compound  space group  system  method  computed E$_{gap}$ [eV]
Ca$_{2}$(O$_{2}$)Br$_{2}$  C2/m  -  r²SCAN+rVV10  3.34
Sc$_{3.875}$Al$_{0.125}$C$_{3}$  I$\bar{4}$3d  substitutionally disordered alloy  HSE06 hybrid DFT  1.08
Pt0.5Pd0.5S  P42/m  random alloy  HSE06 hybrid DFT  1.01
GdYTi2O7  Fd-3m  random alloy  HSE06 hybrid DFT  4.47
CuIn0.625Ga0.375Se2  I-42d  random alloy  HSE06 hybrid DFT  0.96
Ba$_{4}$Nb$_{2}$O$_{9}$  P6$_{3}$/m  -  r2SCAN meta-GGA  4.12
AlSbAs (25.5% As)  F$\bar{4}$3m  substitutionally disordered alloy  HSE06 hybrid DFT  1.73
Ca$_{2}$Ga$_{1.286}$Al$_{0.714}$O$_{5}$  Ima2  substitutionally disordered alloy  HSE06 hybrid DFT  4.51